Simulation summary

At the rev-vdW-DF2 level, the band of the symmetric Mo-Cl stretch of Cl bonded to Mo (mixed with the Mo-S stretch of SH bonded to Mo; one mode per cell) at the reacting site after the step O-MoCl4* + H2S → O-MoCl3(SH)* + HCl (earlier: MoCl5 binds at O-H and loses Cl as HCl) on hydroxylated α-cristobalite SiO2(101) (single silanols, 4.9 OH/nm²) (in-plane cell area of 1.6 nm²) (remark: the product may have lower forms) shows a mean bond length ⟨r⟩ of the stretching bonds of 2.272 Å.
According to r²SCAN with HSE06 band edges, an In atom occupying a Hf lattice site in tetragonal hafnia (remark: a further charge may be stable; this method missed its lab check) has a max. stable charge state q of 1 e.
At the r²SCAN+rVV10 level, the reaction Si-O + CH3OH → Si-OCH3 + H-O of one molecule with one Si-O bond in amorphous La2Si2O7 (at one 1.66 Å bond picked as typical, with the attacked Si bonded to 4 O, and the leaving O to 2 Si at an angle of 118° to the bond) (remark: not checked against measurements; a learned potential made the glass; other bonds change too; the search is unsure in glasses with a metal) shows an initial-state energy (molecule next to the bond) referenced to the free gas and the bare glass of 1.25 eV.
According to rev-vdW-DF2, the band of the antisymmetric C-H stretch of CH3 bonded to Si (6 modes per cell) at the reacting site before the step O-SiMe3* + Al2Me6 → O-Al2Me5* + SiMe4 (earlier: SiMe3(NMe2) binds at O-H and loses NMe2 as HNMe2) on hydroxyl-terminated α-Al2O3(0001) (15.3 μ-OH/nm²) (in-plane cell area of 1.4 nm²) (remark: such values missed their lab check in r2SCAN+rVV10) has a harmonic freq. (intensity-weighted avg.) of 2997 cm-1.
At the harmonic transition-state theory on rev-vdW-DF2 level, the reaction Mo(CH2CHCH2)Cp(CO)2* → MoCp(CO)2* + CH2CHCH2* on Mo(110) precovered with 4.6 O per nm² (1.75 nm² cell) (remark: this method missed its lab check on clean surfaces' barriers; may be too fast, as any rise to the separated fragments isn't counted) shows a log₁₀ of the forward rate constant kf (s⁻¹) at 200 °C of 7.8, a log₁₀ of the forward rate constant kf (s⁻¹) at 300 °C of 8.6 and a log₁₀ of the forward rate constant kf (s⁻¹) at 400 °C of 9.2.
According to DD-PBE0 on HSE06 geometries, Te on Si's site next to Te on Si's site in diamond cubic Si (space group Fd-3m) (charge +1, spin 1/2, about C3v symmetry, nucleus: Si with 4 Si at 2.34 to 2.36 Å, 5.75 Å from the atom with the most spin, mean of 3 alike) (remark: probably depends on the cell's size) has a spin density integrated over the atom's Voronoi cell of 0.005 electrons.
At the r²SCAN+rVV10 level, the (Ge)(O)(Si)Si dangling-bond center, with the DB on the central Si, near the SiO2/Si0.5Ge0.5(001) interface (Si0.5Ge0.5 coherently strained to Si) (0.7 Å into the Si0.5Ge0.5 from interface 2, total charge 0, reaction: Si-H + HF → Si-F + H2) (remark: one path at one site in one model; not checked against measurements) shows an Ea (forward) of 1.19 eV.
At the rev-vdW-DF2 with HSE06 band edges level, interstitial Ag in rhombohedral LaAlO3 (space group R-3c) (with the pure elements as reservoirs) (remark: a lower state may be missing; not checked against measurements) shows an E_form (EF at midgap) of 8.04 eV and a most stable charge state with the Fermi level at midgap of 1 e.
According to HISS, interstitial O near the interface of SiO2 on the polar faces of 4H-SiC (0.6 Å into the amorphous SiO2 from interface 2, the C face, (000-1), of 4H-SiC against SiO2, bonded to 1 C + 2 Si at charge +2, bonded to 2 Si at charge -2) (remark: one site in one model; the same calculation in HSE06 missed its lab check) has an Et − Ev (0/-2), 4H-SiC of 3.31 eV.
According to TASK on r²SCAN geometries, Zn2SnO4 (P4122) with W replacing 12.5% of the Zn atoms, i.e. 3.1×10²¹ W atoms per cm³ (periodic supercell, dopant charge state q = 0, site next to 6 O, undoped r2SCAN cell parameters, site point group 2, SOC not included) (remark: not checked against measurements; the valence band edge is ill-defined) has a calculated band center of the majority-spin W d states within the gap relative to E_VBM of 2.59 eV, a calculated E_min(W d, majority spin, gap) − E_VBM of 2.17 eV, a calculated maximum energy of the majority-spin W d-derived gap states above the VBM of 2.81 eV, an occupation of the in-gap W d level in the majority-spin channel of 100 % and a W character of the majority spin in-gap W d level of 78 %.
At the ωB97M-V/SMD//B3LYP-D4 level, splitting of Si(CH3)(OH)2–OSiH3 (a cluster mimicking low-k organosilica) at the Si–O bond by H3PO4 under aqueous conditions (extra explicit waters: 6, etchant: 1 M, mechanism: associative) (remark: this method missed its lab check; the change with temperature is unreliable) shows a maximum Gibbs energy rise from the reactants or any minimum to a later transition state at 80 °C of 80.9 kJ/mol, a decadic logarithm of the Eyring–Polanyi rate per bond in s⁻¹ at 80 °C with etchant at 1 mol dm⁻³ of 0.9, a maximum Gibbs energy rise from the reactants or any minimum to a later transition state at 160 °C of 97.5 kJ/mol and a decadic logarithm of the Eyring–Polanyi rate per bond in s⁻¹ at 160 °C with etchant at 1 mol dm⁻³ of 1.2.
At the r²SCAN on HSE06 geometries level, an Ir atom occupying a Si lattice site in 4H-silicon carbide (space group P6_3mc) (4H polytype, charge 0, spin 1/2, on the hexagonal site of Si, about Cs symmetry, nucleus: C with 4 Si at 1.88 to 1.89 Å, 4.76 Å from the atom with the most spin, mean of 2 alike) shows a spin density integrated over the atom's Voronoi cell of 0.019 electrons.